First-principles data

| formula | space group | system | theory | remark | result |
|---|---|---|---|---|---|
| orthorhombic ordered Ga0.8Al0.2Sb | F222 | point defect Se_Sb (site 3 of 3), 1 in 15 | HSE06 | doubtful: it includes the strain energy of another functional's geometry | energy of substitution -0.47 eV |
| tetragonal Hg3SeTe2(100) slab | I-4m2 | 6.8 Å film | HSE03 | - | calculated band-gap energy 1.10 eV |
| Sc5ZrRu6 | Immm | - | r2SCAN | - | formation energy from the elements -0.63 eV per atom |
| monoclinic Rh2SrAs2(001) slab | P21/c | 4.2 Å film | HSE06 | - | vacuum work function 4.60 eV |
| hexagonal AlCrTaC(11-20) slab | P-6m2 | 6.0 Å film | r2SCAN | - | vacuum work function 3.92 eV |
| monoclinic Sn2CdMgPb2Se6 | C2 | - | HSE06 | - | density ρ 6.642 g/cm³; mean nearest-neighbour distance 2.850 Å; a 7.315 Å; b-axis lattice constant 12.61 Å; c-axis lattice parameter 7.317 Å; lattice angle β of the conventional cell 110.8 degrees |
| hexagonal Zn3Ir2Ti3 | P-62m | neutral point defect Ir_Ti, 24-atom cell, from the pure elements | PBEsol | - | E_f 1.02 eV |
| rhombohedral GaVO2 | R-3m | - | PET-MAD-S 1.6 (machine-learned potential) | without LO-TO splitting | highest optical phonon frequency at Γ 670 cm^-1 |
| tetragonal Ni5SiSe2 | I4/mmm | - | PBEsol+DMFT | - | largest persistent d-electron local moment in the paramagnet 0.082 μ_B; largest equal-time local magnetic moment of any d shell 1.022 μ_B; QP mass enhancement 1.332 |
| SnSiGe2 | P3m1 | neutral Ge-on-Si antisite (next to 1 Ge and 3 Sn), 32-atom cell, from the pure elements | r²SCAN+rVV10 | doubtful: it includes the strain energy of another functional's geometry | E_f -0.14 eV |
| orthorhombic Co3W(100) slab | Pmmn | 8.1 Å film | PBEsol+DMFT | - | calculated band-gap energy 0.00 eV |
| trigonal MgCa2O3 | P-3m1 | point defect P_O (next to 3 Ca and 3 Mg), 1 in 12 | r²SCAN+rVV10 | - | net magnetic moment of the simulation cell (spin only) 1 μ_B; highest spin moment of any atom 0.433 μ_B |
| rhombohedral La4Sr3O9 | R3 | - | r2SCAN | - | V/N 18.6 Å³ per atom |
| periclase (MgO) | - | point defect As_Mg, 1 in 27 | LDA | - | net magnetic moment of the simulation cell (spin only) 1 μ_B; highest spin moment of any atom 0.253 μ_B |
| trigonal Ti2ScBa3O9 | P-3m1 | point defect Zr_Ti, 1 in 4 | r2SCAN | - | DOS near EF (about ±0.4 eV) 0.480 states/eV per atom; spin polarisation of the electronic states near the Fermi level -40.80 %; net magnetic moment of the simulation cell (spin only) 1.957 μ_B; highest spin moment of any atom 0.236 μ_B |
| orthorhombic NiCs2Po2(010) slab | Immm | 12.6 Å film | vdW-DF-C09 | doubtful: it includes the strain energy of another functional's geometry | specific surface energy 0.45 J/m² |
| rhombohedral FeRuCrGe | R3m | point defect Ga_Ge, 1 in 8 | PBEsol | doubtful | net magnetic moment of the simulation cell (spin only) 0.060 μ_B; highest spin moment of any atom 1.961 μ_B |
| Ir8Fe3 | - | (100) film, about 8 Å thick ({510} on the underlying cubic axes), with Rh for the outermost Ir | r2SCAN | - | calculated band-gap energy 0.00 eV |
| orthorhombic Ni2Ti4P3(010) slab | Amm2 | 5.4 Å film | HSE06 | doubtful: it includes the strain energy of another functional's geometry | specific surface energy 2.42 J/m² |
| Pd5Sc4Ca | - | (110) film, about 9 Å thick (on the ordered crystal's own axes), with Sr for the outermost Ca | HSE12s | - | DOS near EF (about ±0.2 eV) 0.524 states/eV per atom |
| tetragonal LaBaF5 | P4/mmm | - | PBEsol+D3 | - | calculated band-gap energy 5.60 eV |
| monoclinic Pd3Pt4Ir | C2/m | - | HSE06 | - | DOS near EF (about ±0.4 eV) 1.057 states/eV per atom |
| PbLi2O3 | - | (010) film, about 14 Å thick, with Sn for the outermost Pb | HISS+SOC | - | calculated minimum vertical band gap 3.156 eV |
| orthorhombic InTi4(010) slab | Immm | 3.9 Å film | r²SCAN+SOC | doubtful: it includes the strain energy of another functional's geometry | specific surface energy 1.77 J/m² |
| Y8Ge5Sn | I-4 | neutral Sn-on-Ge antisite (site 1 of 2), 28-atom cell, from the pure elements | r2SCAN | - | E_f 0.46 eV |
| hexagonal SnAt2 | P63mc | - | r2SCAN | - | directionally averaged hole effective mass (harmonic mean) 0.463 m_e |
| cubic AlPdCoSc(110) slab | F-43m | 6.5 Å film | r2SCAN | doubtful | vacuum work function 3.99 eV |
| hexagonal Cu3Pd(10-10) slab | P63/mmc | 9.0 Å film | r2SCAN | - | mean nearest-neighbour distance 2.506 Å; separation of the film's two opposite outermost atomic planes 7.322 Å; min. internuclear distance 2.456 Å |
| trigonal Ga3AuSc2(11-20) slab | P3m1 | 8.6 Å film | AM05 | - | calculated band-gap energy 0.00 eV |
| L21 AlCo2Nb | - | point defect In_Nb, 1 in 8 | N12 | doubtful: it includes the strain energy of another functional's geometry | energy of substitution 1.02 eV |
| MgY4Ga3 | P4/mmm | Zn substituting for Mg, 1 in 4 | PBEsol | - | energy of substitution -0.70 eV |
| trigonal Sn2Ag5Pd(11-20) slab | P3m1 | 6.1 Å film | LDA | doubtful: it includes the strain energy of another functional's geometry | specific surface energy 0.94 J/m² |